First-principles data

Ca2SnBr6 (R-3m)
functional: r2SCAN+rVV10
bulk modulus B0: 16 GPa

Dy3Ni4Si4 (Immm)
functional: r2SCAN meta-GGA
bulk modulus B0: 130 GPa

TiRhGe (Pnma)
functional: r2SCAN meta-GGA
bulk modulus B0: 183 GPa

RbGdW2O8 (C2/c)
functional: r2SCAN+U
bulk modulus B0: 101 GPa